First-principles data

Formula & Symmetry & Method & Result \\
\hline
RbLuCuS$_{3}$ & Cmcm, no. 63 & DFT (r2SCAN) & occupation n_4p per Rb atom 6.0; occupied Rb 4p band centre relative to E$_{F}$ -10.47 eV; occupation n_5d per Lu atom 2.0; occupation n_4f per Lu atom 14; occupied Lu 4f band centre relative to E$_{F}$ -3.88 eV; occupation n_3d per Cu atom 9.5 \\
AgMgF$_{3}$ & R$\bar{3}$c, no. 167 & DFT (r2SCAN) & occupation n_4d per Ag atom 10; normalized first moment of the occupied Ag 4d projected density of states about the VBM -0.42 eV; occupation n_2p per F atom 5.8; normalized first moment of the occupied F 2p projected density of states about the VBM -3.51 eV \\
NdZn$_{11}$ & I4$_{1}$/amd, no. 141 & DFT (r2SCAN) & occupation n_5d per Nd atom 3.3; occupied Nd 5d band centre relative to E$_{F}$ -2.43 eV; occupation n_3d per Zn atom 10; occupied Zn 3d band centre relative to E$_{F}$ -8.02 eV \\
Ca3Si9B36C & R3m & DFT (r2SCAN) & occupation n_3p per Si atom 2.7; normalized first moment of the occupied Si 3p projected density of states about the VBM -3.01 eV; occupation n_2p per B atom 2.4; occupation n_2p per C atom 3.5; normalized first moment of the occupied C 2p projected density of states about the VBM -3.45 eV \\
Sr$_{6}$PS$_{2}$Br$_{3}$ & C2/m, no. 12 & r2SCAN+rVV10 & occupation n_3p per P atom 4.9; occupied P 3p band centre relative to E$_{F}$ -2.95 eV; occupation n_3p per S atom 5.4; occupied S 3p band centre relative to E$_{F}$ -4.82 eV; occupation n_4p per Br atom 5.7; occupied Br 4p band centre relative to E$_{F}$ -6.96 eV \\
Zr$_{2}$Ni$_{4}$ZnAl & P$\bar{3}$m1, no. 164 & DFT (r2SCAN) & occupation n_3p per Al atom 2.5; occupied Al 3p band centre relative to E$_{F}$ -3.09 eV \\
CrNi$_{5}$Pd$_{2}$ & I4/mmm, no. 139 & DFT (r2SCAN) & occupation n_3d per Cr atom 5.1; occupied Cr 3d band centre relative to E$_{F}$ -2.08 eV; occupation n_3d per Ni atom 8.8; occupied Ni 3d band centre relative to E$_{F}$ -2.00 eV; occupation n_4d per Pd atom 9.3; occupied Pd 4d band centre relative to E$_{F}$ -3.23 eV \\
Ca$_{5}$Rh & C2/m, no. 12 & DFT (r2SCAN) & occupation n_4d per Rh atom 9.1; occupied Rh 4d band centre relative to E$_{F}$ -1.79 eV \\
Gd$_{3}$Al$_{5}$O$_{12}$ & Ia$\bar{3}$d, no. 230 & DFT (r2SCAN) & occupation n_5d per Gd atom 1.2; normalized first moment of the occupied Gd 5d projected density of states about the VBM -2.41 eV; occupation n_4f per Gd atom 7.1; normalized first moment of the occupied Gd 4f projected density of states about the VBM -1.76 eV; occupation n_3p per Al atom 0.7; normalized first moment of the occupied Al 3p projected density of states about the VBM -3.18 eV \\
Tl2HgZrCl6 & R3 & r2SCAN+rVV10 & occupation n_6s per Tl atom 2.0; normalized first moment of the occupied Tl 6s projected density of states about the VBM -3.05 eV; occupation n_6p per Tl atom 0.8; occupation n_5d per Hg atom 10; normalized first moment of the occupied Hg 5d projected density of states about the VBM -3.92 eV; occupation n_4d per Zr atom 2.4 \\
NaH$_{2}$AsO$_{4}$·H$_{2}$O & P2$_{1}$/m, no. 11 & r2SCAN+rVV10 & occupation n_1s per H atom 0.4; normalized first moment of the occupied H 1s projected density of states about the VBM -5.92 eV; occupation n_4s per As atom 0.6; normalized first moment of the occupied As 4s projected density of states about the VBM -8.37 eV; occupation n_4p per As atom 1.3; normalized first moment of the occupied As 4p projected density of states about the VBM -4.34 eV \\
Ti2IrZn & P4/mmm & DFT (r2SCAN) & occupation n_3d per Ti atom 3.0; occupied Ti 3d band centre relative to E$_{F}$ -2.36 eV; occupation n_5d per Ir atom 8.0; occupied Ir 5d band centre relative to E$_{F}$ -3.76 eV; occupation n_3d per Zn atom 9.9; occupied Zn 3d band centre relative to E$_{F}$ -7.72 eV \\
Ba$_{2}$CoTiO$_{6}$ & C2/m, no. 12 & r2SCAN+U & occupation n_2p per O atom 5.1; normalized first moment of the occupied O 2p projected density of states about the VBM -2.03 eV \\
Sr2Pt3CuZn4 & P-4m2 & DFT (r2SCAN) & occupation n_5d per Pt atom 9.5; occupied Pt 5d band centre relative to E$_{F}$ -3.14 eV; occupation n_3d per Cu atom 9.8; occupied Cu 3d band centre relative to E$_{F}$ -2.97 eV; occupation n_3d per Zn atom 10; occupied Zn 3d band centre relative to E$_{F}$ -7.35 eV \\
Au$_{5}$In$_{2}$Sb$_{2}$ & P$\bar{1}$, no. 2 & DFT (r2SCAN) & occupation n_5d per Au atom 9.6; occupied Au 5d band centre relative to E$_{F}$ -4.62 eV; occupation n_5s per In atom 1.5; occupied In 5s band centre relative to E$_{F}$ -5.03 eV; occupation n_5p per In atom 1.8; occupied In 5p band centre relative to E$_{F}$ -3.77 eV \\
SrNi$_{2}$Sn$_{2}$O$_{7}$ & I4/mmm, no. 139 & r2SCAN+U & occupation n_3d per Ni atom 8.2; normalized first moment of the occupied Ni 3d projected density of states about the VBM -2.59 eV; occupation n_5s per Sn atom 0.6; normalized first moment of the occupied Sn 5s projected density of states about the VBM -6.94 eV; occupation n_5p per Sn atom 0.9; normalized first moment of the occupied Sn 5p projected density of states about the VBM -4.39 eV \\
Cs$_{2}$EuNb$_{6}$Br$_{18}$ & R$\bar{3}$, no. 148 & r2SCAN+rVV10 & occupation n_5p per Cs atom 6.0; normalized first moment of the occupied Cs 5p projected density of states about the VBM -9.47 eV; occupation n_5d per Eu atom 1.3; occupation n_4f per Eu atom 7.0; normalized first moment of the occupied Eu 4f projected density of states about the VBM -0.15 eV; occupation n_4d per Nb atom 3.8 \\
La$_{2}$Zn$_{6}$Ge$_{3}$ & P$\bar{6}$2m, no. 189 & DFT (r2SCAN) & occupation n_5d per La atom 2.6; occupied La 5d band centre relative to E$_{F}$ -2.92 eV; occupation n_4f per La atom 0.2; occupied La 4f band centre relative to E$_{F}$ -2.02 eV; occupation n_3d per Zn atom 10; occupied Zn 3d band centre relative to E$_{F}$ -8.02 eV \\
Sc6Zn5In & Immm & DFT (r2SCAN) & occupation n_5p per In atom 3.1; occupied In 5p band centre relative to E$_{F}$ -2.34 eV \\
Y4InGa12 & Im-3m & DFT (r2SCAN) & occupation n_4d per Y atom 2.2; occupied Y 4d band centre relative to E$_{F}$ -2.68 eV; occupation n_5s per In atom 0.9; occupied In 5s band centre relative to E$_{F}$ -6.54 eV; occupation n_5p per In atom 2.0; occupied In 5p band centre relative to E$_{F}$ -4.00 eV \\
La$_{3}$MgCu$_{2}$ & P4/mmm, no. 123 & DFT (r2SCAN) & occupation n_5d per La atom 2.5; occupied La 5d band centre relative to E$_{F}$ -1.65 eV; occupation n_4f per La atom 0.2; occupied La 4f band centre relative to E$_{F}$ -1.24 eV; occupation n_3d per Cu atom 9.7; occupied Cu 3d band centre relative to E$_{F}$ -3.06 eV \\
Ca$_{2}$RhF$_{8}$ & C2/m, no. 12 & DFT (r2SCAN) & occupation n_4d per Rh atom 6.6; normalized first moment of the occupied Rh 4d projected density of states about the VBM -3.35 eV; occupation n_2p per F atom 5.6; normalized first moment of the occupied F 2p projected density of states about the VBM -3.28 eV \\
Cs2GeOS2 & C2/m & r2SCAN+rVV10 & occupation n_2p per O atom 5.0; normalized first moment of the occupied O 2p projected density of states about the VBM -3.03 eV; occupation n_3p per S atom 4.9; normalized first moment of the occupied S 3p projected density of states about the VBM -0.96 eV \\
Sn$_{2}$TeI$_{2}$ & R$\bar{3}$m, no. 166 & r2SCAN+rVV10 & occupation n_5s per Sn atom 1.9; normalized first moment of the occupied Sn 5s projected density of states about the VBM -6.12 eV; occupation n_5p per Sn atom 1.8; occupation n_5s per Te atom 1.8; normalized first moment of the occupied Te 5s projected density of states about the VBM -11.34 eV; occupation n_5p per Te atom 4.4 \\